Task: estimate the PBEsol result for an Au dopant on a Pt site (11-fold site) in GePt$_2$ in P31m, trigonal (site fraction 1/18).
Answer: density of states within about 0.4 eV of the Fermi energy 0.179 states/eV per atom

Task: estimate the PBEsol result for the neutral Zr vacancy in OZr$_2$ in P$\bar{3}$1m, trigonal (27 atoms/cell).
Answer: density of states within about 0.4 eV of the Fermi energy 0.652 states/eV per atom